Computed values

With MPB, on r2SCAN with the gap of HSE06, we obtain for CsGaPH [P3m1, trigonal] a min. pitch of two adjacent waveguides operating at 1550 nm of 1549 nm.
With r2SCAN, we obtain for the (113) surface of Pd5CuIn2 [P4/mmm] a workfunction of 4.57 eV.
Calculations on Al₂Si₂O₇ [C2/m, monoclinic] with HSE06 yield a calculated bandgap energy of 7.30 eV.
With harmonic phonons (r2SCAN+U, with PBEsol+U's Born charges), we obtain for YCr(BO3)2 [R-3] a minimum Γ-point optical phonon frequency using r2SCAN with a Hubbard U correction (imaginary modes negative) of 144 cm-1, a highest zone-centre mode frequency from r²SCAN+U, neglecting LO–TO splitting of 1253 cm-1, a min ωph(q) over cell-doubling q (r2SCAN+U, < 0 if imaginary) of 81 cm-1, a largest imaginary phonon frequency (r2SCAN+U, reported as negative, 0 if none) of 0 cm-1, a maximum phonon frequency (r2SCAN+U) of 1366 cm-1 and a centroid of the r2SCAN+U phonon DOS of 539 cm-1.
With r2SCAN, we obtain for ErRh₂Si₂ (erbium rhodium silicide) [I4/mmm, tetragonal] a crystallographic density Dx of 8.91 g/cc, a formation energy with respect to competing phases of -102 meV per atom and a density of states at the Fermi energy of 0.42 per eV per atom.
Calculations on HfTaC [Pnma] with r2SCAN, from the optical spectrum yield a plasma frequency ωp of the free electrons of 3.85 eV.
Calculations on Mn₅Ga₂Si (manganese gallium silicide) [Cmcm, orthorhombic] with r2SCAN yield a crystallographic density Dx of 6.53 g/cc, a formation energy with respect to competing phases of 29 meV per atom, a cohesion energy of 3.54 eV per atom and a density of states at the Fermi energy of 0.47 per eV per atom.
With r2SCAN, we obtain for the (511) surface of CuS2 [Pa-3] a surface energy of 0.43 J m⁻².
With DD-r2SCANH with spin-orbit coupling, we obtain for ordered InTe₀.₅Se₀.₅ [R3m, rhombohedral] a calculated bandgap energy of 1.10 eV.
With r2SCAN+rVV10, we obtain for Ba₂TeCl₂ [P3̄m1, trigonal] a net spin moment of 0.00 Bohr magnetons per atom.
With r2SCAN+rVV10, we obtain for a (110) slab of ordered CdTe₀.₇₅S₀.₂₅ [P4̄m2, tetragonal] a surface energy of 0.45 J m⁻².
Calculations on CdGa₄Sb₄Se [R3m, rhombohedral] with Boltzmann equation in the hybrid HSE06 yield a relative coherence contribution to the lattice thermal conductivity at 300 K (BTE, HSE06) of 0.75 %, a max/min LTC anisotropy at 300 K (DFT-HSE06 + BTE) of 1.61, a HSE06 lattice thermal conductivity along the least conductive direction at 300 K of 8.12 W m⁻¹ K⁻¹, an average phonon linewidth-to-frequency ratio at 300 K from the Boltzmann transport equation with HSE06 of 0.80 % and an average lattice thermal conductivity at 300 K from the Boltzmann transport equation (HSE06) of 11.43 W m⁻¹ K⁻¹.